r²SCAN run on Mg occupying an interfacial Si site in the coincidence-matched Si-terminated CoSi2(111)/N-terminated WC-type TaN(0001) heterostructure, one solute atom per 0.86 nm², matched at 7:12 surface cells, rotated by 10.9°, TaN strained by -2.2% and -2.2% (remark: not checked against measurements; an idealized interface, with no sites tried inside the TaN; a lower structure may exist; the clean interface may be only metastable; the conductor would break within itself first; the fracture surfaces are metastable) finished: free-surface segregation energy from a substitutional site in bulk CoSi2 (negative if bound) (solute on the CoSi2 fracture surface) = -1.01 eV
rev-vdW-DF2 run on dissociation of adsorbed HfF3 into adsorbed HfF2 and F on the Hf/N-terminated HfN(100) surface (remark: this method puts whole depositions too far uphill) finished: reaction energy (each species adsorbed separately) = 0.22 eV
harmonic transition-state theory on optB88-vdW//rev-vdW-DF2 run on Si3H8(ad) → SiH3SiH2SiH2(ad) + H(ad) on RuSi(110) (CsCl prototype, Ru/Si-terminated) with PF3 precoverage 3.1 nm⁻², 0.97 nm² cell (remark: the same calculation in rev-vdW-DF2 missed its lab check on clean surfaces' barriers) finished: log10 of the reaction probability per collision from the gas (300 °C, if the layer doesn't block it) = 0.0
PBEsol ΔSCF on r2SCAN+rVV10 geometries run on α-cristobalite SiO2(101) with 4.9 single silanols per nm², O atom (in C2H6O2Sb; bonded to H and Sb; accepting an H bond from O, donating an H bond to O) of the adsorbed product of the step O-Sb(OEt)2* + H2O → O-Sb(OH)(OEt)* + EtOH (earlier: Sb(OEt)3 binds at O-H and loses OEt as EtOH), coverage 0.61 per nm² (remark: not checked against measurements; the product may have lower forms; less sure, as electrons probably drifted into a level that the hole pulls down) finished: core-level O 1s binding-energy shift (relative to O bonded to 2 H in gaseous H2O) = -2.06 eV
r2SCAN+rVV10 on r2SCAN geometries run on NTa (space group P-6m2), cleavage along a (10-10) plane doped with F at N sites, WC-type structure, 2.95 F per nm² or 1 per 4 primitive cells of the plane, neutral cell, cut between atomic planes 1.70 Å apart, with N outermost on one side and Ta on the other (remark: not checked against measurements; r2SCAN probably overstates the clean faces' magnetism; the clean faces are a reconstruction, which may need heat to form) finished: change in the relaxed work of separation per F atom (its segregation energy from the crystal to the new surface, negative if it embrittles) = -4.89 eV, relative change in the relaxed work of separation (from the pure crystal's) = -46.9 %, relaxed work of separation (both faces together) = 2.62 J/m²
r²SCAN run on amorphous Ga2O3, Ga atom (bonded to 4 O; 3.89 Å from the defect) at an O vacancy holding one H (charge +1; as H on metal; the missing O was bonded to 3 Ga; nearest metals Ga at 1.9 Å, Ga at 2.2 Å, Ga at 2.6 Å, Ga at 2.7 Å and Ga at 2.9 Å) (remark: not checked against measurements; a learned potential made the glass; without the cell's charged background, about 0.2 eV higher per unit of positive charge; with the core hole its sign may differ) finished: initial-state Ga 1s binding-energy shift (relative to its element's mean in the defect-free film) = 0.01 eV, initial-state Ga 1s binding-energy shift (relative to the same atom without the defect) = 0.07 eV
PBEsol + Boltzmann transport run on CoGe2Y (space group Cmcm) (remark: the same calculation in r2SCAN missed its lab check) finished: electron mean free path at 295 K, as ρλ over the phonon-limited resistivity (along a) = 6.33 nm, electron mean free path at 295 K, as ρλ over the phonon-limited resistivity (along b) = 5.74 nm, electron mean free path at 295 K, as ρλ over the phonon-limited resistivity (along c) = 6.44 nm, current-weighted electron mean free path at 295 K (along a) = 6.75 nm, current-weighted electron mean free path at 295 K (along b) = 6.13 nm, current-weighted electron mean free path at 295 K (along c) = 6.66 nm
r2SCAN-D4/SMD//B3LYP-D4 run on Si-O scission by HF(aq) in Si(OH)3-OAl(OH)2(H2O) (Al silicate cluster), 3 further explicit waters, etchant at 1 mol/L, associative path (remark: this method missed its lab check; includes the metal's uptake of water; the metal may hold too few waters; forms with a further bridge, which can be much lower, were left out) finished: Gibbs energy of the first transition state relative to the separated reactants (Si-F forms, 25 °C) = 15.2 kJ/mol, Gibbs energy of the first intermediate relative to the separated reactants (adduct, 25 °C) = 9.4 kJ/mol